Calculated properties

PBEsol on HSE06 geometries predicts that a defect pair of aluminum replacing yttrium and nitrogen replacing oxygen (AlY–NO) in cubic yttria (space group Ia-3) (charge +2, spin 1/2, on the Y site with 6 O at a mean 2.28 Å, about C1 symmetry, nucleus: Y with 6 O at 2.19 to 2.44 Å, 3.35 Å from the atom with the most spin) (remark: the isotropic part lacks core polarization) has an isotropic ⁸⁹Y hyperfine coupling a of -7.27 MHz and an axial ⁸⁹Y hyperfine coupling b (A∥ = a + 2b) of -1.04 MHz.